Calculated properties

When niobium-site molybdenum (next to 12 Nb, 1 Pd and 1 W) in tetragonal Nb6WPd (space group I4/mmm) (1-in-24 replacement) is calculated with r2SCAN+SOC, the density of states within about 0.4 eV of the Fermi energy is 0.809 states/eV per atom. We ran r2SCAN+rVV10 on the (010) facet of monoclinic Rh4NiZn (space group C2/m) (3.9 Å thick) and found that its spin polarisation in the vicinity of the Fermi level is -38.60 % and its largest local magnetic moment (spin contribution) is 1.103 μ_B. We ran HSE on Pt5Cu4 (space group P1) and found that its density of states within about 0.4 eV of the Fermi energy is 0.530 states/eV per atom. When the (11-20) surface of Cr2Mn (space group P-3m1) (9.8 Å film) is calculated with GGA-PBEsol, the theoretical band gap Eg is 0.00 eV. When boron-site tellurium in tetragonal V3B2 (space group P4/mbm) (1-in-12 replacement) is calculated with r2SCAN+SOC, the density of states within about 0.4 eV of the Fermi energy is 0.388 states/eV per atom. We ran HSE on iridium-site nickel in cubic IrPt3 (space group Pm-3m) (1-in-8 replacement) (remark: doubtful: it includes the strain energy of another functional's geometry) and found that its substitutional energy is -0.36 eV. When cubic Fe4SiGe3 (space group Im-3m) is calculated with MACE-MPA-0 (machine-learned potential), the vt (polycrystal) is 3.253 km s⁻¹ and the Debye temperature derived from elastic moduli is 483.9 K. When tetragonal Pb5SSe4 (space group I4/m) is calculated with HSE, the effective mass of electrons is 0.15 m_0. When tetragonal TiRuAl5 (space group P4/mmm) is calculated with r²SCAN, the a-axis lattice constant is 4.113 Å and the lattice parameter c is 6.625 Å. We ran LDA on the neutral magnesium vacancy in tetragonal CaMgGe (space group P4/nmm) (48-atom supercell, referenced to the pure elements) (remark: doubtful: it includes the strain energy of another functional's geometry) and found that its formation energy E_f is 1.52 eV. We ran r²SCAN on hexagonal Hf3PdCoCuAl3 (space group P-6) and found that its a-axis lattice constant is 7.044 Å, its lattice parameter c is 3.373 Å, its ρ is 9.684 g/cc, its mean NN distance is 2.556 Å and its average bond length from Pd to its 9 closest atoms is 2.770 Å. When aluminum-site platinum in α-titanium aluminum carbide 312 (1-in-8 replacement) is calculated with r2SCAN+rVV10, the substitutional energy is -0.22 eV. We ran vdW-DF3-opt2 on tantalum-site lead in tetragonal Ta2Co (space group I4/mcm) (25% Pb substitution) and found that its density of states within about 0.4 eV of the Fermi energy is 0.865 states/eV per atom. When a neutral Ge vacancy (site 4 of 7) in SnGe7SeTe7 (space group P1) (32-atom cell) is calculated with GGA-PBEsol, the average displacement of first-nearest-neighbor atoms away from the defect site is 0.013 Å and the largest host-atom relaxation distance is 0.269 Å. We ran BLYP on the (110) surface of MgMnAu2 (space group P4/mmm) (6.8 Å film) and found that its density of states within about 0.2 eV of the Fermi energy is 0.475 states/eV per atom and its largest local magnetic moment (spin contribution) is 4.070 μ_B. We ran GGA-PBEsol on Rh2Al5 (space group P63/mmc) and found that its formation energy per atom is -0.74 eV atom⁻¹. When magnesium-site indium in orthorhombic MgAg2TeSe4 (space group Imma) (1-in-4 replacement) is calculated with GGA-PBEsol, the substitutional energy is 1.01 eV. We ran HSEsol on the (100) facet of orthorhombic Li4CuNCl2 (space group Immm) (9.0 Å thick) and found that its ionization potential is 3.42 eV. When Te2As2S (space group P-1) is calculated with r2SCAN+D3(BJ), the formation energy per atom is -0.03 eV atom⁻¹. We ran r²SCAN on the (001) facet of monoclinic MoSi2O6 (space group C2/c) (7.3 Å thick) and found that its E_vac − E_CBM is 5.91 eV. We ran HSE on the (010) facet of monoclinic InGa3AsSb3 (space group Cm) (8.3 Å thick) (remark: doubtful: it includes the strain energy of another functional's geometry) and found that its E_surf is 0.32 J m⁻². When triclinic As14In2Te19 (space group P1) (far configuration) is calculated with HSE06+D3(BJ) (remark: doubtful), the theoretical widest band gap in the vicinity of the Fermi level is 0.278 eV and the theoretical HOMO-LUMO energy gap ΔEHL is 0.278 eV. We ran r²SCAN on a (100) film of RbMgAgTe2 (about 9 Å thick, with S for the outermost Te) and found that its E_vac − E_CBM is 2.39 eV. We ran HSE on the (11-20) facet of trigonal YZr3C2S2 (space group P3m1) (3.4 Å thick) and found that its workfunction is 3.21 eV.